Calculated properties

the gas-phase dissociative ionization e⁻ + ZrCp(NMe2)2 → ZrCp(NMe2) + NMe2⁺ (rearranged) + 2 e⁻
functional: PBE0-D3(BJ)//ωB97X-D3(BJ)
remark: not checked against measurements
thermochemical threshold at 0 K: 9.57 eV

electron-induced loss of a singly charged chlorine cation from gas-phase WCl4Br leaving neutral WCl3Br and 2 free electrons
functional: CCSD(T)//ωB97X-D3(BJ)
remark: not checked against measurements; some of this molecule's thresholds have a large triples correction
thermochemical threshold at 0 K: 15.61 eV

the gas-phase dissociative ionization e⁻ + BMe2(OtBu) → BMe2 + OtBu⁺ (rearranged) + 2 e⁻
functional: CCSD(T)//ωB97X-D3(BJ)
remark: not checked against measurements
thermochemical threshold at 0 K: 11.78 eV

the gas-phase dissociative ionization e⁻ + SeH(NiPr2) → Se(NiPr2) + H⁺ + 2 e⁻
functional: ωB97M-V//ωB97X-D3(BJ)
remark: not checked against measurements
thermochemical threshold at 0 K: 16.05 eV